DFT results

1. amorphous In-Ga oxide (In:Ga = 1:1), O atom (bonded to 2 In and 1 Ga; 2.68 Å from the defect) at an O vacancy holding one H (charge -1; as H on metal; the missing O was bonded to 2 In and 1 Ga; nearest metals Ga at 1.7 Å, In at 2.3 Å, In at 2.4 Å, Ga at 3.1 Å and In at 3.2 Å): r2SCAN (remark: such values missed their lab check; a learned potential made the glass; metals trap two of the electrons, and in HSE06 such forms are almost never as stable as charge +1) quadrupole coupling C_Q of ¹⁷O 5.00 MHz, field-gradient asymmetry η 0.55